DFT results

With DFT-LDA, we obtain for Hf2SnS4TeSe [Cm] (remark: doubtful: it includes the strain energy of another functional's geometry) a formation energy referenced to the Cm phases of Hf₂SnS₄Se₂ and Hf₂SnS₄Te₂ of -8.604 meV/atom.